DFT results

InGaZnO4 in the amorphous phase, H atom (neighbours In at 1.84 Å (which has 4 O), Zn at 2.13 Å (5 O); nearest O at 2.65 and 2.76 Å) at an O vacancy holding one H (charge -1; as H on metal; the missing O was bonded to 1 In, 2 Ga and 1 Zn; nearest metals Ga at 2.0 Å, Zn at 2.0 Å, Ga at 2.2 Å, In at 2.4 Å and Zn at 3.3 Å) | r²SCAN (remark: such values missed their lab check, which had only other elements; a learned potential made the glass; it may ionize in a larger cell; metals trap two of the electrons, and in HSE06 such forms are almost never as stable as charge +1) | C_Q(²H) 0.047 MHz | electric-field-gradient (EFG) asymmetry η 0.13
diamond cubic elemental silicon in Fd-3m, point defect Si_i, charge -1, spin 1/2, about C2v symmetry, nucleus: Si with 4 Si at 2.35 to 2.36 Å, 6.72 Å from the atom with the most spin, mean of 4 alike | DD-PBE0 on HSE06 geometries (remark: probably depends on the cell's size; sensitive to the k-mesh; rough, as it's sensitive to the k-mesh; the isotropic part lacks core polarization) | isotropic hyperfine constant a(²⁹Si) -6.14 MHz | axial spin-dipolar term b of the ²⁹Si A-tensor (A∥ = a_iso + 2b) -0.25 MHz
bare Ru(0001), RuO4 adsorbed on a full inhibitor layer of ethanethiol (bound by EtSH → C2H5S* + ½ H2; 6.3 per nm²), less one molecule per cell,, 1.57 nm² cell | r2SCAN+rVV10 (remark: not checked against measurements; the inhibitors move aside, over an unknown barrier) | molecular adsorption energy (negative if bound) -3.32 eV
atomic O adsorbed on GaN(0001), with H on three in four of the top Ga atoms, coverage 0.95 per nm², reacted: OH (with H from the surface, on Ga) | rev-vdW-DF2//r2SCAN+rVV10 (remark: not checked against measurements; the slab has an unscreened polarization field; other products may be lower) | reactive adsorption energy relative to the gas-phase molecule (negative = exothermic) -5.90 eV
a-HfO2 with a surface OH coverage of 6.7 per nm², reaction O-H* + HfCp2Me2 → O-Hf(C5H5)2Me* + CH4 (HfCp2Me2 = bis(cyclopentadienyl)dimethylhafnium) at a full inhibitor layer of acetic acid (bound by AcOH + OH* → C2H3O2* + H2O; 6.7 per nm²), less one molecule per cell,, 1.19 nm² supercell, gas pressure 10 Pa | transition-state theory on rev-vdW-DF2//r2SCAN+rVV10 (remark: not checked against measurements; a surface atom is drawn up, over an unknown barrier; one patch of a glass that a learned potential made; with estimated vibrations) | Arrhenius activation energy of the gaseous product's desorption step, 250 °C 0.11 eV | log10 of the first-order rate constant for desorption of the gaseous product in s⁻¹ at 250 °C 11.9
Si–N bond cleavage in the silicon oxynitride cluster model Si(OSiH3)3-NHSiH3 by OH⁻ in aqueous solution, microsolvated by 3 extra waters, 1 mol/L etchant, associative route | PBE0-D3(BJ)/SMD//B3LYP-D4 (remark: this method missed its lab check; in ωB97M-V/SMD it lies below a neighboring minimum, so is no barrier from that side) | Gibbs energy of the third activated complex (breaking of the Si-N bond and transfer of H) minus that of the separated reactants at 25 °C 24.4 kJ mol⁻¹
wurtzite AlN in P63mc, interstitial N next to interstitial N, charge +2, atom: Al with 5 N at 1.79 to 2.32 Å and 2 Al at 2.60 to 2.61 Å, 1.8 Å from the defect | HSE06 ΔSCF on r2SCAN geometries (remark: such values missed their lab check, which had only other elements) | Al 2p core-level shift relative to the perfect crystal 1.42 eV
Sn4Au3Li in P6_3mc, r2SCAN lattice parameters and atomic positions | HSE06 | ballistic conductance per unit area across the (0001) plane 0.244 ×10¹⁵ S/m² | ballistic conductance per unit area across the (10-10) plane 0.418 ×10¹⁵ S/m² | ballistic conductance per unit area across the (11-20) plane 0.423 ×10¹⁵ S/m² | ballistic conductance per unit area across the (10-11) plane 0.419 ×10¹⁵ S/m²
BuSH adsorbed on bare Mo(110), molecularly adsorbed at 0.89 per nm² | vdW-DF2 (remark: at best metastable, as a reacted form is lower in r2SCAN+rVV10) | d_min(S_ads-Mo_surf) 2.54 angstrom
bare TiN(100), trimethylaluminium adsorbed, 1.16 nm² cell, gas at 10 Pa | transition-state theory on rev-vdW-DF2//r2SCAN+rVV10 (remark: not checked against measurements) | log10 of the fractional coverage of physisorbed or chemisorbed intact molecules in equilibrium with the gas at 250 °C, not counting reactions 0.0
the first transition state in the aqueous cleavage of the Si-H bond of SiH(GeH3)2-H (a cluster model of SiGe) by F⁻, 3 further explicit waters, etchant at 1 mol/L, associative path; at this point: Si-F forms | B3LYP-D4/C-PCM | Si–H_LG distance (LG: leaving group) 1.484 angstrom | modulus of the imaginary frequency ω_i 92 cm-1 | length of the partially formed Si-F bond 2.126 angstrom | bond angle between the attacking and departing groups 82 °
β-Ga2O3 in C2/m, N on O's site next to a vacancy of Ga, charge -1, spin 1/2, on the Ga site with 4 O at a mean 1.84 Å and the O site with 3 Ga at a mean 1.87 Å, about C1 symmetry, nucleus: Ga with 5 O at 1.89 to 2.05 Å, 3.69 Å from the atom with the most spin | PBEsol on HSE06 geometries (remark: this charge is never the stable one) | ⁶⁹Ga quadrupole coupling constant 21.5 MHz | spin density integrated over the atom's Voronoi cell 0.009 electrons
fcc elemental rhodium, Pt–vacancy pair moving on the Rh sublattice, path: the lowest for long-range travel | RPBE | migration barrier 1.75 eV
gas-phase dissociative ionization e⁻ + AlMe2(acac) → AlMe(acac)⁺ + CH3 + 2 e⁻, acac: acetylacetonato | PBE0-D3(BJ)//ωB97X-D3(BJ) (remark: not checked against measurements) | thermochemical threshold at 0 K 8.57 eV
a-In–Ga–Zn–O with cation ratio In:Ga:Zn = 1:1:4, Ga atom (bonded to 4 O; 3.32 Å from the defect) at interstitial H (charge -1; as H on metal; nearest metals Zn at 1.7 Å, In at 1.8 Å, Zn at 2.6 Å, Ga at 3.2 Å and Zn at 3.2 Å) | LAK on r2SCAN geometries (remark: such values missed their lab check; a learned potential made the glass; usually not the lowest form at this charge; the sign means little, as η is near 1) | NQCC C_Q for Ga-71 -13.8 MHz
H-passivated Al0.25Ga0.75N(0001), except at the reaction site, reaction NH3(g) + CH3* → NH2* + CH4(g) (exchange with a surface group; the molecule's H atom bonds to the surface group's C atom, and the rest of the molecule stays on the surface) at a surface Ga atom, H adatoms at 0.75 per surface atom, one of them on an adjacent Ga, 1.04 nm² cell | r2SCAN+rVV10 (remark: one random arrangement of the alloy) | TS distance between the H and C atoms that become bonded 1.26 angstrom | TS bond length of the N–H bond that is cleaved 1.57 angstrom | TS bond length of the Ga–C bond that is cleaved 2.24 angstrom | minimum possible magnitude of the imaginary frequency at the saddle point 764 cm-1